Calculated properties

[r2SCAN] cesium potassium titanium telluride Cs2K2TiTe4 (C222): ΔE_f = -1.14 eV per atom